Computed values

4H-SiC (space group P63mc), N on C's site next to P on C's site, 4H polytype, charge +1, spin 1/2, on the hexagonal site of C and the hexagonal site of C, about C1 symmetry, nucleus: Si with 4 C at 1.87 to 1.89 Å, 2.76 Å from the atom with the most spin; HSE06 hybrid DFT (remark: sensitive to the k-mesh; the isotropic part lacks core polarization); isotropic HFCC of ²⁹Si: -28.3 MHz; axial component b of the ²⁹Si hyperfine tensor (A∥ = a + 2b): -1.10 MHz